DFT results

Task: estimate the derived from diffusion Monte Carlo on cohesion (with LDA's fixed nodes, against r2SCAN+rVV10) result for rhombohedral NaScS2 [R-3m].
Answer: decrease in E_coh on going to DMC 0.25 eV atom⁻¹

Task: estimate the derived from diffusion Monte Carlo on cohesion (with LDA's fixed nodes, against r2SCAN+rVV10) result for cubic rubidium antimonide.
Answer: decrease in E_coh on going to DMC 0.08 eV atom⁻¹

Task: estimate the derived from diffusion Monte Carlo on cohesion (with LDA's fixed nodes, against r2SCAN+rVV10) result for ScOCl [Pmmn].
Answer: decrease in E_coh on going to DMC 0.27 eV atom⁻¹

Q: What does derived from diffusion Monte Carlo on cohesion (with LDA's fixed nodes, against r2SCAN+rVV10) give for monoclinic AsSeI [C2]?
A: The decrease in E_coh on going to DMC is 0.20 eV atom⁻¹.

Q: What does derived from diffusion Monte Carlo on cohesion (with LDA's fixed nodes, against r2SCAN+rVV10) give for monoclinic ClO2F (chloryl fluoride) [Cm]?
A: The decrease in E_coh on going to DMC is 0.32 eV atom⁻¹.

Q: What does derived from diffusion Monte Carlo on cohesion (with LDA's fixed nodes, against r2SCAN+rVV10) give for trigonal Sc2CBr2 [P-3m1]?
A: The decrease in E_coh on going to DMC is 0.25 eV atom⁻¹.

Task: estimate the derived from diffusion Monte Carlo on cohesion (with LDA's fixed nodes, against r2SCAN) result for SrAlSiH [P3m1].
Answer: decrease in E_coh on going to DMC 0.10 eV atom⁻¹

Q: What does derived from diffusion Monte Carlo on cohesion (with LDA's fixed nodes, against r2SCAN+rVV10) give for Zr2N2S [P-3m1]?
A: The decrease in E_coh on going to DMC is -0.02 eV atom⁻¹.